Q: What does HSE06 give for near-interface N_O in an a-Al2O3/a-InGaZnO4 stack (interface 2, depth 2.6 Å into a-Al2O3, 2 aluminum neighbors) (remark: one site in one model; its depth differs with its charge; this method missed its lab check)?
A: The thermodynamic charge-state transition energy (+1/0) measured from the valence band top of amorphous InGaZnO4 is 1.95 eV, the E_c − E(+1/0), amorphous InGaZnO4 is 0.67 eV, the thermodynamic charge-state transition energy (+1/0) measured from the valence band top of amorphous Al2O3 is 1.73 eV and the E_c − E(+1/0), amorphous Al2O3 is 3.71 eV.

Q: What does HISS give for C on O's site with added H near the interface of amorphous SiO2 on amorphous InGaZnO4 (2.2 Å into the amorphous InGaZnO4 from interface 2) (remark: one site in one model; a metastable level in HSE06; the glass itself may hold the carrier; the same calculation in HSE06 missed its lab check)?
A: The thermodynamic charge-state transition energy (0/-1) measured from the valence band top of amorphous InGaZnO4 is 2.84 eV.